DFT (r2SCAN) gives an O atom (bonded to 2 In, 1 Ga and 1 Zn; 3.72 Å from the defect) at interstitial H (charge -1; as a hydroxyl; nearest metals Zn at 2.4 Å, In at 2.6 Å, Zn at 2.6 Å, In at 2.7 Å and Zn at 2.9 Å) in non-crystalline In–Ga–Zn oxide with [In]:[Ga]:[Zn] = 5:1:3 (remark: such values missed their lab check; a learned potential made the glass; it may ionize in a larger cell; metals trap two of the electrons, and in HSE06 such forms are almost never as stable as charge +1; includes a lasting rearrangement of the glass) a C_Q (e²qQ/h) of ¹⁷O of -2.50 MHz and an EFG asymmetry parameter η of 0.88. ωB97M-V/SMD//B3LYP-D4 predicts that the aqueous cleavage of the Si-N bond of Si(OSi(OH)3)(OH)2-NHSiH3 (a cluster model of nitride with silica on it) by H3PO4 (3 further explicit waters, etchant at 1 mol/L, associative path) (remark: this method missed its lab check; the change with temperature is unreliable; ωB97M-V's Si-N barriers are far below those from measured etch rates) has a largest free energy barrier at 80 °C measured from the reactants or any preceding minimum of 43.6 kJ mol⁻¹, a log10 of the per-bond transition state theory rate in s⁻¹ at 80 °C in 1 M etchant of 6.4, a largest free energy barrier at 160 °C measured from the reactants or any preceding minimum of 62.9 kJ mol⁻¹ and a log10 of the per-bond transition state theory rate in s⁻¹ at 160 °C in 1 M etchant of 5.4. transition-state theory on optB88-vdW//r²SCAN+rVV10 gives the reaction O-H* + Hf(NMe2)4 → O-Hf(NMe2)3* + HNMe2 (Hf(NMe2)4 = tetrakis(dimethylamido)hafnium) at a full inhibitor layer of butylphosphonic acid (bound by BuPO3H2 + OH* → PC4H10O3* + H2O; 3.4 per nm²), less one molecule per cell, on OH-terminated amorphous SiO2 (4.1 OH nm⁻²) (at a gas pressure of 10 Pa, in a 1.45 nm² simulation cell) (remark: not checked against measurements; a higher saddle may lie on the way; an unconfirmed saddle; one patch of a glass that a learned potential made; the slab has a lower form; with estimated vibrations) a log10 of the surface reaction rate constant relative to the adsorbed state, k in s⁻¹, T = 250 °C of 9.1. PBE0-D3(BJ)/SMD//B3LYP-D4 with 12 explicit outer waters gives the reversible dissociation of C4H5NO2(aq) to C4H4NO2⁻(aq) and H⁺(aq) (ligand, in any protonation state: succinimidate) (remark: the method's mean absolute error on like measurements is 1.6 log units; a structure keeps a stray imaginary mode) an acidity constant pK_a at 25 °C of 8.1. rev-vdW-DF2 with HSE06 band edges predicts that an In-on-Y substitution (InY) in Al3YN4 (Cm, monoclinic) (atomically ordered alloy, each species in equilibrium with its pure elemental phase) (remark: not checked against measurements) has a formation energy ΔEf with the Fermi level at the center of the bandgap of 2.26 eV and a preferred defect charge q with the electron chemical potential at mid-gap of 0.00 e. rev-vdW-DF2 gives an ordered monolayer of the sulfonic acid C18H38O3S (R-SO3H → RSO3* + ½ H2, R = octadecyl) on bare Co(0001) substrate (Γ = 4.76 molecules nm⁻², 1/cell) (remark: not checked against measurements; uncertain by about 0.2 μB) a FM slab spin moment difference, coated minus uncoated of 0.0 μB per molecule. DFT (r2SCAN) gives iron on a cadmium site at a coherent twin boundary (CTB) on (111) in CdTe (F-43m, cubic) (rotation-type twin, total supercell charge +1) a Bader charge of Fe at the site nearest the fault plane of 0.87 e, a shortest interatomic distance from Fe at the site adjacent to the fault plane (closest site) of 2.634 angstrom, an iron Bader net charge away from the fault (bulk-like site) of 0.87 e and a shortest interatomic distance to Fe at a site far from the fault of 2.633 angstrom. DD-PBE0 on r²SCAN geometries predicts that an extra Ge atom in amorphous Si3N4 (charge +4, Fermi level at mid-gap, mean over cells' lowest sites) (remark: not checked against measurements; a learned potential made the glass; the guest binds to a flaw of the glass in some cells) has a solution energy relative to a free Ge atom of 2.52 eV. HSE06 on r²SCAN geometries predicts that Si3Ge (P-4m2) with P on 6.25% of the Ge sites (7.5×10²⁰ cm⁻³) (ordered alloy, periodic array of neutral dopants, at the undoped r2SCAN lattice, no spin-orbit coupling) (remark: this method missed its lab check; the sampled k-points may miss some valleys) has a Fermi energy referenced to the VBM of 1.285 eV, a m*e,opt of 0.435 m_0 and a Drude plasma frequency of 1.55 eV. LDA on r²SCAN+rVV10 geometries gives a free-standing α-PbO2-type (Pbcn) TiO2(100) slab with 5 cation layers (bare slab, Miller indices for a 4.5 × 5.5 × 4.9 Å cell) (remark: not checked against measurements; these methods wrongly put other TiO2 phases below rutile) an excess energy over the rutile-type (P42/mnm) bulk crystal of 478.3 meV per cation and a total energy of the uncleaved crystal relative to that of bulk rutile (space group P42/mnm) of -28.2 meV per cation. rev-vdW-DF2 predicts that an ordered monolayer of the alkyne C12H5F17 (R-C≡CH → RCC* + ½ H2, R = 1H,1H,2H,2H-perfluorodecyl) on bare W(110) substrate (Γ = 2.36 molecules nm⁻², 1/cell) has a number of gauche dihedrals in the tail chains of 0 per cell, an average number of bonds formed with the substrate of 6 per molecule and an average adsorbate–substrate bond length d(C–W) of 2.22 angstrom. rev-vdW-DF2//r²SCAN+rVV10 predicts that the reaction O-H* + Ru(PhEt)(Et-chd) → O-Ru(Et-chd)(PhEt·H)* (Ru(PhEt)(Et-chd) = (1-ethyl-1,4-cyclohexadiene)(ethylbenzene)ruthenium) on OH/NH-covered β-Si3N4(0001), with 6.0 OH nm⁻² and 6.0 NH nm⁻² (lateral cell area: 1.50 nm²) (remark: not checked against measurements; the slab has a lower form) has a reaction energy to the adsorbed products, relative to the separated reactants of -0.03 eV. r²SCAN-D4/SMD//B3LYP-D4 predicts that Ge-H cleavage in GeH(GeH3)2-H by F⁻ (Ge cluster model, aqueous) (1 further explicit water, etchant at 1 mol/L, direct path with no adduct) (remark: this method missed its lab check; with so few waters the separated reactants lie too high, so the etchant seems too reactive) has a Gibbs energy change ΔG for forming the prereaction complex from the separated reactants at 25 °C of 24.2 kJ mol⁻¹, a Gibbs energy of the activated complex minus that of the isolated reactants at 25 °C (Ge–F formation and Ge–H rupture with transfer of hydrogen) of 135.8 kJ mol⁻¹ and a ΔG of the product complex vs. separated reactants (25 °C) of 25.9 kJ mol⁻¹. binary-encounter-Bethe (BEB) theory on Hartree-Fock orbitals with an ωB97M-V threshold gives gaseous SiEt(NMe2) (name: (dimethylamido)(ethyl)silicon) (remark: not checked against measurements) a σ_ion (total, electron impact, 50 eV) of 16.1 Å², a σ_ion (total, electron impact, 70 eV) of 16.8 Å², a σ_ion (total, electron impact, 100 eV) of 16.2 Å², a σ_ion (total, electron impact, 200 eV) of 12.6 Å², a σ_ion (total, electron impact, 500 eV) of 7.27 Å² and a σ_ion (total, electron impact, 1000 eV) of 4.38 Å². PBE0-D3(BJ)//ωB97X-D3(BJ) gives the gas-phase ion-pair process e⁻ + W(PF3)2 → W(PF3)⁺ + PF3⁻ + e⁻ (remark: not checked against measurements) a thermochemical threshold at 0 K of 8.83 eV. RPBE gives Ti impurity at the hcp Ru (11-23)[1-100] symmetric tilt GB (solute coverage 1.21 atoms/nm²) (remark: the same calculation in r2SCAN missed its lab check) a solute segregation energy from its most stable site in bulk Ru to the most favourable segregation site (negative for exothermic segregation) of -0.79 eV.